With r²SCAN+rVV10, we obtain for Pt (001) bonded to baddeleyite-type ZrO2 (001) an interface distance d_int of 1.51 angstrom.
Calculations on In (101) bonded to Ta2O5 (100) with r²SCAN+rVV10 (remark: this method failed a lab check: a work of adhesion's change between two substrates) yield an interfacial cleavage energy of 0.51 J/m^2, a work of adhesion Wad (at most 2γ_metal) of 0.51 J/m^2 and a Young's contact angle of 90 deg.
With r²SCAN+rVV10 with dielectric-dependent hybrid r²SCAN band edges, we obtain for InAs (110) (F-43m) with a ZnTe (110) (F-43m) overlayer a valence-band offset (ZnTe minus InAs) of -0.25 eV.
Calculations on TiP on 4H-SiC(0001) with r²SCAN with HSE06 band edges (remark: this method failed its lab check) yield a ΦBn of 0.93 eV and a ΦBp of 2.20 eV.